First-principles data

1. polar orthorhombic (Pca21) ZrO2 with Zn on 3.12% of the cation sites and compensating vacancies on 1.56% of the O sites, (001) film at -2% biaxial strain, one quasi-random Zr31ZnO63 cell: r2SCAN+rVV10 avg. polar displacement of anions vs. ideal fluorite lattice sites 0.292 Å
2. polar orthorhombic Pca2_1 phase of ZrO2 with 12.5% of its cations replaced by Al plane by plane in adjacent planes normal to its a axis and 3.12% of its O sites vacant for charge compensation, Zr28Al4O62 supercell, cell shape and volume relaxed to zero stress: r2SCAN+rVV10 (remark: the polar phase is strongly distorted) avg. polar displacement of anions vs. ideal fluorite lattice sites 0.183 Å